With HISS, we obtain for O interstitial near the amorphous HfO2/amorphous In3GaZn2O8 interface (4.3 Å into the amorphous In3GaZn2O8 from interface 2, bonded to 2 In + 2 Zn at charge +2, bonded to 3 In + 1 Zn at charge -2, Fermi level at the VBM of amorphous In3GaZn2O8, against O2 molecules) (remark: one site in one model; not checked against measurements) a defect formation energy in charge state 0 of 1.06 eV.